{"compound": "orthorhombic WNb2CN2", "space_group": "Ima2", "method": "PBE", "heat of formation [eV atom⁻¹]": -0.76}
{"compound": "InBNP", "space_group": "Amm2", "method": "r2SCAN+rVV10", "heat of formation [eV atom⁻¹]": 0.55}
{"compound": "Ti3GeS4O", "space_group": "P-6m2", "method": "LAK", "remark": "doubtful: it includes the strain energy of another functional's geometry", "heat of formation [eV atom⁻¹]": -1.05}
{"compound": "4H-gallium selenide", "measured": "GaSe (phase not stated): formation enthalpy -158.99 kJ/mol (298 K)", "method": "RPBE+D3", "heat of formation [eV atom⁻¹]": -0.62}
{"compound": "hexagonal Pd2PBr", "space_group": "P-6m2", "method": "PBE", "remark": "doubtful: it includes the strain energy of another functional's geometry", "heat of formation [eV atom⁻¹]": 0.12}
{"compound": "GeHfCSn", "space_group": "P3m1", "method": "PBEsol", "heat of formation [eV atom⁻¹]": 0.43}
{"compound": "trigonal NbPI", "space_group": "P3m1", "method": "LDA", "heat of formation [eV atom⁻¹]": -0.51}
{"compound": "IrRuNi2Si4", "space_group": "Pm", "method": "PBEsol", "heat of formation [eV atom⁻¹]": -0.63}